Calculated properties

According to optB88-vdW//rev-vdW-DF2, Al(dmap)Cl2 adsorbed on Al/Ni-terminated NiAl(110) (dmap: 1-dimethylamino-2-propoxide) (remark: the same calculation in rev-vdW-DF2 missed its lab check on binding energies; an adsorbate has partly split) has a ΔG of adsorption at 200 °C and a pressure of 10 Pa, harmonic adsorbate model of -0.44 eV, a ΔG of adsorption at 300 °C and a pressure of 10 Pa, harmonic adsorbate model of -0.16 eV and a ΔG of adsorption at 400 °C and a pressure of 10 Pa, harmonic adsorbate model of 0.11 eV.
According to RPBE//rev-vdW-DF2, the O2 adsorbate on the N/Ti-terminated TiN(100) facet (remark: the same calculation in rev-vdW-DF2 missed its lab check on binding energies) has a ΔG of adsorption at 200 °C and a pressure of 10 Pa, harmonic adsorbate model of -1.15 eV, a ΔG of adsorption at 300 °C and a pressure of 10 Pa, harmonic adsorbate model of -0.89 eV and a ΔG of adsorption at 400 °C and a pressure of 10 Pa, harmonic adsorbate model of -0.64 eV.
According to RPBE//rev-vdW-DF2, W(110) with adsorbed BHCl2 (remark: the same calculation in rev-vdW-DF2 missed its lab check on binding energies) has a ΔG of adsorption at 200 °C and a pressure of 10 Pa, harmonic adsorbate model of -0.19 eV, a ΔG of adsorption at 300 °C and a pressure of 10 Pa, harmonic adsorbate model of 0.08 eV and a ΔG of adsorption at 400 °C and a pressure of 10 Pa, harmonic adsorbate model of 0.34 eV.
According to optB88-vdW//rev-vdW-DF2, Mo(321) with adsorbed BH3 (remark: the same calculation in rev-vdW-DF2 missed its lab check on binding energies) has a ΔG of adsorption at 200 °C and a pressure of 10 Pa, harmonic adsorbate model of -1.51 eV, a ΔG of adsorption at 300 °C and a pressure of 10 Pa, harmonic adsorbate model of -1.26 eV and a ΔG of adsorption at 400 °C and a pressure of 10 Pa, harmonic adsorbate model of -1.02 eV.
At the r²SCAN+rVV10//rev-vdW-DF2 level, cyclo[C(CH2CH3)(SiH3)CHCHCHCH] adsorbed on Co/Si-terminated CoSi2(110) (remark: the same calculation in rev-vdW-DF2 missed its lab check on binding energies) shows a ΔG of adsorption at 200 °C and a pressure of 10 Pa, harmonic adsorbate model of -0.53 eV, a ΔG of adsorption at 300 °C and a pressure of 10 Pa, harmonic adsorbate model of -0.23 eV and a ΔG of adsorption at 400 °C and a pressure of 10 Pa, harmonic adsorbate model of 0.07 eV.
According to rev-vdW-DF2, CH3NH2* on the Ni-terminated δ-Ni2Si(100) surface (axes b < a < c) (remark: this method missed its lab check on binding energies) has a ΔG of adsorption at 200 °C and a pressure of 10 Pa, harmonic adsorbate model of -0.19 eV, a ΔG of adsorption at 300 °C and a pressure of 10 Pa, harmonic adsorbate model of 0.05 eV and a ΔG of adsorption at 400 °C and a pressure of 10 Pa, harmonic adsorbate model of 0.29 eV.
At the optB88-vdW//rev-vdW-DF2 level, Co(0001) with adsorbed CH3N(CH3)CHCHN(CH3)CH3 (remark: the same calculation in rev-vdW-DF2 missed its lab check on binding energies) shows a ΔG of adsorption at 200 °C and a pressure of 10 Pa, harmonic adsorbate model of -0.41 eV, a ΔG of adsorption at 300 °C and a pressure of 10 Pa, harmonic adsorbate model of -0.09 eV and a ΔG of adsorption at 400 °C and a pressure of 10 Pa, harmonic adsorbate model of 0.22 eV.
According to RPBE//rev-vdW-DF2, MoO2I on the Si-terminated (110) surface of Mo5Si3 (remark: the same calculation in rev-vdW-DF2 missed its lab check on binding energies) has a ΔG of adsorption at 200 °C and a pressure of 10 Pa, harmonic adsorbate model of -1.24 eV, a ΔG of adsorption at 300 °C and a pressure of 10 Pa, harmonic adsorbate model of -0.93 eV and a ΔG of adsorption at 400 °C and a pressure of 10 Pa, harmonic adsorbate model of -0.61 eV.
At the rev-vdW-DF2 level, a single adsorbed F atom on Si-terminated PtSi(011), cell axes ordered b < a < c (remark: this method missed its lab check on binding energies) shows a ΔG of adsorption at 200 °C and a pressure of 10 Pa, harmonic adsorbate model of -4.66 eV, a ΔG of adsorption at 300 °C and a pressure of 10 Pa, harmonic adsorbate model of -4.45 eV and a ΔG of adsorption at 400 °C and a pressure of 10 Pa, harmonic adsorbate model of -4.24 eV.
According to RPBE//rev-vdW-DF2, CH3NH2 on the Si-terminated (111) surface of NiSi2 (remark: the same calculation in rev-vdW-DF2 missed its lab check on binding energies) has a ΔG of adsorption at 200 °C and a pressure of 10 Pa, harmonic adsorbate model of 0.76 eV, a ΔG of adsorption at 300 °C and a pressure of 10 Pa, harmonic adsorbate model of 1.00 eV and a ΔG of adsorption at 400 °C and a pressure of 10 Pa, harmonic adsorbate model of 1.24 eV.
According to optB88-vdW//rev-vdW-DF2, Mo(CO)6 bound to the (001) face of β-Mo2N terminated by both molybdenum and nitrogen (remark: the same calculation in rev-vdW-DF2 missed its lab check on binding energies) has a ΔG of adsorption at 200 °C and a pressure of 10 Pa, harmonic adsorbate model of -1.96 eV, a ΔG of adsorption at 300 °C and a pressure of 10 Pa, harmonic adsorbate model of -1.64 eV and a ΔG of adsorption at 400 °C and a pressure of 10 Pa, harmonic adsorbate model of -1.32 eV.
According to optB88-vdW//rev-vdW-DF2, H2 adsorbed on Si-terminated t-WSi2(112) (remark: the same calculation in rev-vdW-DF2 missed its lab check on binding energies) has a ΔG of adsorption at 200 °C and a pressure of 10 Pa, harmonic adsorbate model of 0.60 eV, a ΔG of adsorption at 300 °C and a pressure of 10 Pa, harmonic adsorbate model of 0.73 eV and a ΔG of adsorption at 400 °C and a pressure of 10 Pa, harmonic adsorbate model of 0.85 eV.
According to RPBE//rev-vdW-DF2, Cu(iPr-amd) adsorbed on Cu(111) (iPr-amd: N,N'-diisopropylacetamidinate) (remark: the same calculation in rev-vdW-DF2 missed its lab check on binding energies) has a ΔG of adsorption at 200 °C and a pressure of 10 Pa, harmonic adsorbate model of 0.37 eV, a ΔG of adsorption at 300 °C and a pressure of 10 Pa, harmonic adsorbate model of 0.68 eV and a ΔG of adsorption at 400 °C and a pressure of 10 Pa, harmonic adsorbate model of 0.99 eV.
At the optB88-vdW//rev-vdW-DF2 level, the SiH2F2 adsorbate on the Co/Si-terminated CoSi(100) facet (remark: the same calculation in rev-vdW-DF2 missed its lab check on binding energies; some starts fell apart, so it may be short-lived) shows a ΔG of adsorption at 200 °C and a pressure of 10 Pa, harmonic adsorbate model of 0.04 eV, a ΔG of adsorption at 300 °C and a pressure of 10 Pa, harmonic adsorbate model of 0.28 eV and a ΔG of adsorption at 400 °C and a pressure of 10 Pa, harmonic adsorbate model of 0.52 eV.
According to optB88-vdW//rev-vdW-DF2, the AlHF2 adsorbate on the Al/Rh-terminated RhAl(110) facet (remark: the same calculation in rev-vdW-DF2 missed its lab check on binding energies) has a ΔG of adsorption at 200 °C and a pressure of 10 Pa, harmonic adsorbate model of -1.28 eV, a ΔG of adsorption at 300 °C and a pressure of 10 Pa, harmonic adsorbate model of -1.03 eV and a ΔG of adsorption at 400 °C and a pressure of 10 Pa, harmonic adsorbate model of -0.77 eV.
According to optB88-vdW//rev-vdW-DF2, I2 adsorbed on Si-terminated t-MoSi2(112) (remark: the same calculation in rev-vdW-DF2 missed its lab check on binding energies) has a ΔG of adsorption at 200 °C and a pressure of 10 Pa, harmonic adsorbate model of -0.14 eV, a ΔG of adsorption at 300 °C and a pressure of 10 Pa, harmonic adsorbate model of 0.09 eV and a ΔG of adsorption at 400 °C and a pressure of 10 Pa, harmonic adsorbate model of 0.32 eV.
According to RPBE//rev-vdW-DF2, cyclo[C(C(CH3)2)CHCHC(CH2)CHCH] adsorbed on Ru(0001) (remark: the same calculation in rev-vdW-DF2 missed its lab check on binding energies) has a ΔG of adsorption at 200 °C and a pressure of 10 Pa, harmonic adsorbate model of -0.03 eV, a ΔG of adsorption at 300 °C and a pressure of 10 Pa, harmonic adsorbate model of 0.30 eV and a ΔG of adsorption at 400 °C and a pressure of 10 Pa, harmonic adsorbate model of 0.63 eV.
According to RPBE//rev-vdW-DF2, Ir(acac)(CO)2 adsorbed on Al/Ir-terminated IrAl(110) (acac: acetylacetonate) (remark: the same calculation in rev-vdW-DF2 missed its lab check on binding energies) has a ΔG of adsorption at 200 °C and a pressure of 10 Pa, harmonic adsorbate model of 0.56 eV, a ΔG of adsorption at 300 °C and a pressure of 10 Pa, harmonic adsorbate model of 0.87 eV and a ΔG of adsorption at 400 °C and a pressure of 10 Pa, harmonic adsorbate model of 1.17 eV.
At the optB88-vdW//rev-vdW-DF2 level, SiCl3CH3 on the Si-terminated (10-12) surface of NbSi2 (remark: the same calculation in rev-vdW-DF2 missed its lab check on binding energies) shows a ΔG of adsorption at 200 °C and a pressure of 10 Pa, harmonic adsorbate model of 0.67 eV, a ΔG of adsorption at 300 °C and a pressure of 10 Pa, harmonic adsorbate model of 0.91 eV and a ΔG of adsorption at 400 °C and a pressure of 10 Pa, harmonic adsorbate model of 1.15 eV.
According to r²SCAN+rVV10//rev-vdW-DF2, Al(CH3CH(CH2)CH3)2Cp adsorbed on Al/Sc-terminated Al3Sc(111) (remark: the same calculation in rev-vdW-DF2 missed its lab check on binding energies) has a ΔG of adsorption at 200 °C and a pressure of 10 Pa, harmonic adsorbate model of -0.09 eV, a ΔG of adsorption at 300 °C and a pressure of 10 Pa, harmonic adsorbate model of 0.22 eV and a ΔG of adsorption at 400 °C and a pressure of 10 Pa, harmonic adsorbate model of 0.53 eV.
According to r²SCAN+rVV10//rev-vdW-DF2, Cl* on Rh(211) (remark: the same calculation in rev-vdW-DF2 missed its lab check on binding energies; the slab's lower magnetic state isn't used) has a ΔG of adsorption at 200 °C and a pressure of 10 Pa, harmonic adsorbate model of -3.06 eV, a ΔG of adsorption at 300 °C and a pressure of 10 Pa, harmonic adsorbate model of -2.85 eV and a ΔG of adsorption at 400 °C and a pressure of 10 Pa, harmonic adsorbate model of -2.65 eV.
At the optB88-vdW//rev-vdW-DF2 level, the HCl adsorbate on the Ni/Si-terminated NiSi(111) facet (remark: the same calculation in rev-vdW-DF2 missed its lab check on binding energies) shows a ΔG of adsorption at 200 °C and a pressure of 10 Pa, harmonic adsorbate model of 0.66 eV, a ΔG of adsorption at 300 °C and a pressure of 10 Pa, harmonic adsorbate model of 0.86 eV and a ΔG of adsorption at 400 °C and a pressure of 10 Pa, harmonic adsorbate model of 1.05 eV.
At the optB88-vdW//rev-vdW-DF2 level, SiH2Cl2 on the Si-terminated (110) surface of Mo3Si (remark: the same calculation in rev-vdW-DF2 missed its lab check on binding energies; some starts fell apart, so it may be short-lived) shows a ΔG of adsorption at 200 °C and a pressure of 10 Pa, harmonic adsorbate model of -0.17 eV, a ΔG of adsorption at 300 °C and a pressure of 10 Pa, harmonic adsorbate model of 0.09 eV and a ΔG of adsorption at 400 °C and a pressure of 10 Pa, harmonic adsorbate model of 0.35 eV.
According to r²SCAN+rVV10//rev-vdW-DF2, RhF3 adsorbed on Si-terminated MnP-type RhSi(011) (axes b < a < c) (remark: the same calculation in rev-vdW-DF2 missed its lab check on binding energies) has a ΔG of adsorption at 200 °C and a pressure of 10 Pa, harmonic adsorbate model of -4.07 eV, a ΔG of adsorption at 300 °C and a pressure of 10 Pa, harmonic adsorbate model of -3.78 eV and a ΔG of adsorption at 400 °C and a pressure of 10 Pa, harmonic adsorbate model of -3.51 eV.
According to optB88-vdW//rev-vdW-DF2, CH3Cl adsorbed on Al-terminated γ-TiAl(110) (remark: the same calculation in rev-vdW-DF2 missed its lab check on binding energies) has a ΔG of adsorption at 200 °C and a pressure of 10 Pa, harmonic adsorbate model of 0.66 eV, a ΔG of adsorption at 300 °C and a pressure of 10 Pa, harmonic adsorbate model of 0.86 eV and a ΔG of adsorption at 400 °C and a pressure of 10 Pa, harmonic adsorbate model of 1.05 eV.
At the r²SCAN+rVV10//rev-vdW-DF2 level, Ir(211) with adsorbed SiHF3 (remark: the same calculation in rev-vdW-DF2 missed its lab check on binding energies) shows a ΔG of adsorption at 200 °C and a pressure of 10 Pa, harmonic adsorbate model of 0.70 eV, a ΔG of adsorption at 300 °C and a pressure of 10 Pa, harmonic adsorbate model of 0.91 eV and a ΔG of adsorption at 400 °C and a pressure of 10 Pa, harmonic adsorbate model of 1.12 eV.
According to rev-vdW-DF2, TaBr4 on the Al-terminated (110) surface of Al3Ta (remark: this method missed its lab check on binding energies) has a ΔG of adsorption at 200 °C and a pressure of 10 Pa, harmonic adsorbate model of -1.94 eV, a ΔG of adsorption at 300 °C and a pressure of 10 Pa, harmonic adsorbate model of -1.64 eV and a ΔG of adsorption at 400 °C and a pressure of 10 Pa, harmonic adsorbate model of -1.35 eV.
According to rev-vdW-DF2, CH3CH2CH2CH3 on (131)-oriented C54 TiSi2 with a mixed Si/Ti terminating layer (crystal axes chosen so that a < b < c) (remark: this method missed its lab check on binding energies) has a ΔG of adsorption at 200 °C and a pressure of 10 Pa, harmonic adsorbate model of 0.48 eV, a ΔG of adsorption at 300 °C and a pressure of 10 Pa, harmonic adsorbate model of 0.73 eV and a ΔG of adsorption at 400 °C and a pressure of 10 Pa, harmonic adsorbate model of 0.98 eV.
According to rev-vdW-DF2, Ti(CH3)2Cp2 adsorbed on Si-terminated TiSi(210) (axes b < c < a) (remark: this method missed its lab check on binding energies) has a ΔG of adsorption at 200 °C and a pressure of 10 Pa, harmonic adsorbate model of 0.29 eV, a ΔG of adsorption at 300 °C and a pressure of 10 Pa, harmonic adsorbate model of 0.56 eV and a ΔG of adsorption at 400 °C and a pressure of 10 Pa, harmonic adsorbate model of 0.84 eV.
According to r²SCAN+rVV10//rev-vdW-DF2, AlH2Cl* on Al-terminated θ-CuAl2(001) (remark: the same calculation in rev-vdW-DF2 missed its lab check on binding energies) has a ΔG of adsorption at 200 °C and a pressure of 10 Pa, harmonic adsorbate model of -0.79 eV, a ΔG of adsorption at 300 °C and a pressure of 10 Pa, harmonic adsorbate model of -0.54 eV and a ΔG of adsorption at 400 °C and a pressure of 10 Pa, harmonic adsorbate model of -0.28 eV.
At the r²SCAN+rVV10//rev-vdW-DF2 level, the ring species cyclo[C(CH2CH3)CH2CH2CH2CH] adsorbed on Si-terminated IrSi(011), axes ordered b < a < c (remark: the same calculation in rev-vdW-DF2 missed its lab check on binding energies) shows a ΔG of adsorption at 200 °C and a pressure of 10 Pa, harmonic adsorbate model of -0.02 eV, a ΔG of adsorption at 300 °C and a pressure of 10 Pa, harmonic adsorbate model of 0.27 eV and a ΔG of adsorption at 400 °C and a pressure of 10 Pa, harmonic adsorbate model of 0.56 eV.
According to rev-vdW-DF2, CH3C(CH3)NH adsorbed on (10-11)-oriented ε-TaN terminated by nitrogen atoms (remark: this method missed its lab check on binding energies) has a ΔG of adsorption at 200 °C and a pressure of 10 Pa, harmonic adsorbate model of -1.58 eV, a ΔG of adsorption at 300 °C and a pressure of 10 Pa, harmonic adsorbate model of -1.29 eV and a ΔG of adsorption at 400 °C and a pressure of 10 Pa, harmonic adsorbate model of -1.00 eV.